First-principles data

Calculations on ordered In0.125Ga0.5Al0.375N [Cm] with DFT-HSE06 yield a calculated widest gap near the Fermi level of 3.166 eV and a calculated gap between filled and empty levels of 3.166 eV.
Calculations on Ti2CoAl3 [P63/mmc] with PBEsol+DMFT yield a largest lasting moment of a d shell in the paramagnet of 0.407 μB and a largest instantaneous moment of a d shell of 1.667 μB.